We ran r²SCAN on Mg2HgZn5Te8 [P3m1] and found that its average volume per atom is 30.7 Å³ per atom.
When YRhCoP2 [I-4m2] (constrained to the CaRhCoP2 lattice) is calculated with GGA-PBEsol, the calculated electronic band gap is 0.00 eV.